the insertion reaction of SnI(SH) with the H3Sn–OH σ bond was studied in ωB97M-V (Psi4, def2-TZVPD), where its binding energy of the complex equals 87.43 kJ/mol, its insertion barrier equals 13.76 kJ/mol and its reaction energy equals -50.37 kJ/mol.

the insertion reaction of SiH(NH2) with the H3Si–PH2 σ bond was studied in OrbMol (a learned potential, on PBE0 structures), where its binding energy of the complex equals 9.49 kJ/mol, its insertion barrier equals 67.16 kJ/mol and its reaction energy equals -142.26 kJ/mol.

the insertion reaction of SiH(OH) with the H3Si–PH2 σ bond was studied in MP2 (PySCF), where its binding energy of the complex equals 36.03 kJ/mol and its insertion barrier equals 13.87 kJ/mol.

Within HSE06 (Psi4), the insertion reaction of SiH2 with the H3Si–OH σ bond is found to have a binding energy of the complex of 61.37 kJ/mol, an insertion barrier of -45.71 kJ/mol and a reaction energy of -229.18 kJ/mol.